## monoclinic Pt3Cu8 [C2/m, #12]
r2SCAN meta-GGA results
enthalpy of formation: -0.15 eV per atom

## rhombohedral Cs2LiZrBr6 [R-3m, #166]
r2SCAN+rVV10 results
volume per atom: 31.9 A^3/atom

## tetragonal Li2UPuN4 [I-4m2, #119]
r2SCAN meta-GGA results
mean atoms-in-molecules (AIM) basin volume for Li: 3.5 Å³
mean atoms-in-molecules (AIM) basin volume for U: 15.4 Å³
mean atoms-in-molecules (AIM) basin volume for Pu: 17.2 Å³
mean atoms-in-molecules (AIM) basin volume for N: 16.5 Å³

## orthorhombic AgScZrSe4 [Imma, #74]
r2SCAN+rVV10 results
enthalpy of formation: -1.40 eV per atom

## orthorhombic Nb3ZnN [Cmcm, #63]
r2SCAN meta-GGA results
density of states at the Fermi level: 0.44 per eV per atom

## orthorhombic La3Ni2Rh2Ge4 [Immm, #71]
r2SCAN meta-GGA results
Ni 3d orbital occupancy per atom: 8.9
Ni 3d-band center vs. EF (occupied states): -1.71 eV
Ge 4s orbital occupancy per atom: 1.4
Ge 4s-band center vs. EF (occupied states): -8.84 eV
Ge 4p orbital occupancy per atom: 2.9
Ge 4p-band center vs. EF (occupied states): -2.85 eV

## Ruddlesden-Popper Sr2CoO4
r2SCAN+U results
Co 3d orbital occupancy per atom: 6.7
Co 3d-band center vs. EF (occupied states): -5.48 eV
O 2p orbital occupancy per atom: 5.1
O 2p-band center vs. EF (occupied states): -2.58 eV

## tetragonal VIr2Pt [P4/mmm, #123]
r2SCAN meta-GGA results
magnetic moment on the vanadium atom: 1.02 μ_B
magnetic moment on the iridium atom: -0.18 μ_B
magnetic moment on the platinum atom: -0.04 μ_B

## orthorhombic Ba3Ir2Ga3 [Cmcm, #63]
r2SCAN meta-GGA results
CIE L*: 77
CIELAB red-green coordinate a*: 0.00
CIELAB yellow-blue coordinate b*: 2
metric chroma C*ab: 2

## La2Co2SiC [Immm]
r2SCAN meta-GGA results
mean atoms-in-molecules (AIM) charge on La: 1.44 e
mean atoms-in-molecules (AIM) charge on Co: -0.43 e
mean atoms-in-molecules (AIM) charge on Si: -0.62 e
mean atoms-in-molecules (AIM) charge on C: -1.39 e

## monoclinic Sc2Nb2C3 [C2/m, #12]
r2SCAN meta-GGA results
mean atoms-in-molecules (AIM) basin volume for Sc: 10.0 Å³
mean atoms-in-molecules (AIM) basin volume for Nb: 16.4 Å³
mean atoms-in-molecules (AIM) basin volume for C: 14.3 Å³

## monoclinic Sc4CCl5 [C2/m, #12]
r2SCAN meta-GGA results
density of states at the Fermi level: 0.40 per eV per atom

## monoclinic Y4GaAsSe2 [P2/m, #10]
r2SCAN meta-GGA results
Y 4d orbital occupancy per atom: 2.0
Ga 4s orbital occupancy per atom: 1.2
Ga 4s-band center vs. EF (occupied states): -5.94 eV
Ga 4p orbital occupancy per atom: 2.5
Ga 4p-band center vs. EF (occupied states): -1.04 eV
As 4s orbital occupancy per atom: 1.5

## monoclinic Y2Rh2Cu [C2/c, #15]
r2SCAN meta-GGA results
mean interband ε″ (800–2500 nm): 33

## tetragonal Hf4PdZn3 [P4/mmm, #123]
r2SCAN meta-GGA results
Hf 5d orbital occupancy per atom: 3.4
Hf 5d-band center vs. EF (occupied states): -2.23 eV
Pd 4d orbital occupancy per atom: 9.2
Pd 4d-band center vs. EF (occupied states): -4.08 eV
Zn 3d orbital occupancy per atom: 9.9
Zn 3d-band center vs. EF (occupied states): -7.53 eV

## rhombohedral RaSeF6 [R-3m, #166]
r2SCAN shifted to the HSE06 gap results
long-wavelength refractive index: 1.71
ion-clamped dielectric constant: 2.92
n(589 nm): 1.74
Δn (long-wavelength limit): 0.027
birefringence (λ = 589 nm): 0.025
V-number: 34

## tetragonal CaYRh2 [P4/mmm, #123]
r2SCAN meta-GGA results
σ_abs/V for a small spherical nanoparticle in water at λ = 400–700 nm: 28 μm²/μm³
σ_abs/V for a small spherical nanoparticle in water at λ = 700–1350 nm: 5.6 μm²/μm³

## trigonal Ba3SrMo2O9 [P-3m1, #164]
r2SCAN+U results
mean atoms-in-molecules (AIM) basin volume for Ba: 23.5 Å³
mean atoms-in-molecules (AIM) basin volume for Sr: 15.1 Å³
mean atoms-in-molecules (AIM) basin volume for Mo: 9.4 Å³
mean atoms-in-molecules (AIM) basin volume for O: 13.9 Å³

## hexagonal CrFeCo6 [P-6m2, #187]
r2SCAN meta-GGA results
enthalpy of formation: 0.12 eV per atom

## monoclinic Gd3Pd7P4 [C2/m, #12]
r2SCAN meta-GGA results
C11: 211 GPa
C12: 105 GPa
C13: 96.4 GPa
C22: 193 GPa
C23: 116 GPa
C33: 214 GPa

## tetragonal LaRhPO [P4/nmm, #129]
r2SCAN meta-GGA results
density of states at the Fermi level: 0.31 per eV per atom

## trigonal Na2RaCoV2O8 [P-3, #147]
r2SCAN+U results
Co 3d orbital occupancy per atom: 7.1
occupied Co 3d band center relative to the valence band maximum: -2.53 eV
V 3d orbital occupancy per atom: 3.0
occupied V 3d band center relative to the valence band maximum: -3.67 eV
O 2p orbital occupancy per atom: 5.0
occupied O 2p band center relative to the valence band maximum: -2.72 eV

## monoclinic Mg6GaAl2 [C2/c, #15]
r2SCAN meta-GGA results
mean atoms-in-molecules (AIM) charge on Mg: 1.07 e
mean atoms-in-molecules (AIM) charge on Ga: -3.00 e
mean atoms-in-molecules (AIM) charge on Al: -1.70 e

## cubic Ce2Hf2O7 [Fd-3m, #227]
r2SCAN+U results
spacing between the uppermost valence band and the next one of like spin: 0.00 eV
ΔE to VB top of opposite spin: 2.50 eV